First-principles data

Calculations on a Mg-vacancy complex in diamond (carbon) (net magnetization 1 μB (q = +1), 0 μB (q = 0)) with DD-r²SCAN (remark: the spin is unsure; may be a broken-symmetry spin state; such values missed their lab check) yield a lattice relaxation energy in charge state +1, starting from the relaxed structure of charge state 0 of 0.13 eV, a S (q = +1, from the q = 0 geometry) of 1.4, an effective vibrational energy ħΩ of the charge +1 state along the +1/0 configuration coordinate of 92 meV, a lattice relaxation energy in charge state 0, starting from the relaxed structure of charge state +1 of 0.13 eV, a S (q = 0, from the q = +1 geometry) of 1.4 and an effective vibrational energy ħΩ of the charge 0 state along the +1/0 configuration coordinate of 95 meV.

With DD-r²SCAN, we obtain for Si incorporated on the Al sublattice in alpha-aluminum(III) oxide (R-3c) (net magnetization 0 μB (q = -1), 1 μB (q = -2)) (remark: it has rearranged away from the named sites; such values missed their lab check) a lattice relaxation energy in charge state -1, starting from the relaxed structure of charge state -2 of 2.48 eV, a S (q = -1, from the q = -2 geometry) of 53, an effective vibrational energy ħΩ of the charge -1 state along the -1/-2 configuration coordinate of 43 meV, an effective vibrational energy ħΩ of the charge -2 state along the -1/-2 configuration coordinate of 41 meV and a PL FWHM (0 K, hole capture, initial charge -2) of 0.68 eV.

Calculations on Tc on Si's site in β-Si3N4 (P63/m) (net spin 0 μB at charge -3 and 1 μB at charge -4, in a metastable form at charge -4) with HISS (remark: one charge is never the lowest (negative U); an unsure charge correction; such values missed their lab check) yield a lattice relaxation energy in charge state -3, starting from the relaxed structure of charge state -4 of 1.33 eV, a S (q = -3, from the q = -4 geometry) of 31, an effective vibrational energy ħΩ of the charge -3 state along the -3/-4 configuration coordinate of 38 meV, a lattice relaxation energy in charge state -4, starting from the relaxed structure of charge state -3 of 1.10 eV, a S (q = -4, from the q = -3 geometry) of 25 and an effective vibrational energy ħΩ of the charge -4 state along the -3/-4 configuration coordinate of 38 meV.

Calculations on interstitial C next to interstitial H in 4H-SiC (P63mc) (net spin 0 μB at charge +1 and 1 μB at charge 0) with HISS (remark: such values missed their lab check) yield a lattice relaxation energy in charge state +1, starting from the relaxed structure of charge state 0 of 0.51 eV, a S (q = +1, from the q = 0 geometry) of 5.8, an effective vibrational energy ħΩ of the charge +1 state along the +1/0 configuration coordinate of 83 meV, a lattice relaxation energy in charge state 0, starting from the relaxed structure of charge state +1 of 0.53 eV, a S (q = 0, from the q = +1 geometry) of 5.9 and an effective vibrational energy ħΩ of the charge 0 state along the +1/0 configuration coordinate of 86 meV.

With r²SCAN, we obtain for a substitutional Zn dopant adjacent to a substitutional Zn dopant in c-elemental silicon (net magnetization 2 μB (q = 0), 1 μB (q = -1)) (remark: the spin is unsure; a lower electronic state was found; such values missed their lab check) a lattice relaxation energy in charge state 0, starting from the relaxed structure of charge state -1 of 0.03 eV, a S (q = 0, from the q = -1 geometry) of 1.1, an effective vibrational energy ħΩ of the charge 0 state along the 0/-1 configuration coordinate of 24 meV, a lattice relaxation energy in charge state -1, starting from the relaxed structure of charge state 0 of 0.03 eV, a S (q = -1, from the q = 0 geometry) of 1.1 and an effective vibrational energy ħΩ of the charge -1 state along the 0/-1 configuration coordinate of 24 meV.

With HSE, we obtain for Ir on In's site in bixbyite In2O3 (Ia-3) (on the In site with 6 O neighbours at a mean 2.18 Å, net spin 2 μB at charge +2 and 1 μB at charge +1) (remark: such values missed their lab check) a lattice relaxation energy in charge state +2, starting from the relaxed structure of charge state +1 of 0.72 eV, a S (q = +2, from the q = +1 geometry) of 16, an effective vibrational energy ħΩ of the charge +2 state along the +2/+1 configuration coordinate of 40 meV, a lattice relaxation energy in charge state +1, starting from the relaxed structure of charge state +2 of 0.81 eV, a S (q = +1, from the q = +2 geometry) of 17 and an effective vibrational energy ħΩ of the charge +1 state along the +2/+1 configuration coordinate of 41 meV.

With HISS, we obtain for the P self-interstitial in zinc blende gallium monophosphide (F-43m) (net magnetization 1 μB (q = 0), 0 μB (q = -1)) (remark: such values missed their lab check) a lattice relaxation energy in charge state 0, starting from the relaxed structure of charge state -1 of 0.36 eV, a S (q = 0, from the q = -1 geometry) of 26, an effective vibrational energy ħΩ of the charge 0 state along the 0/-1 configuration coordinate of 13 meV, a lattice relaxation energy in charge state -1, starting from the relaxed structure of charge state 0 of 0.36 eV, a S (q = -1, from the q = 0 geometry) of 19 and an effective vibrational energy ħΩ of the charge -1 state along the 0/-1 configuration coordinate of 18 meV.

With r²SCAN, we obtain for interstitial H in cubic yttrium sesquioxide (net magnetization 0 μB (q = +1), 1 μB (q = 0)) (remark: one charge is never the lowest (negative U); from an extrapolated curve; such values missed their lab check) a lattice relaxation energy in charge state 0, starting from the relaxed structure of charge state +1 of 1.14 eV and a S (q = 0, from the q = +1 geometry) of 31.